Calculated properties

Compound & Symmetry & System & Method & Calculated smallest direct gap [eV] \\
\hline
Rb4PtPdC4 & P-3m1 & -1.5% biaxial strain in the (0001) plane & PBE0@PBE & 3.100 \\
cobalt(II,III) oxide & #227 & 3 GPa & PBE & 0.334 \\
TiSiN$_{2}$O & #9 & (010) in-plane biaxial strain of -1.2% & LDA & 2.482 \\
AlGaZnO$_{4}$ & #74 & - & PBE+D3(BJ) & 3.285 \\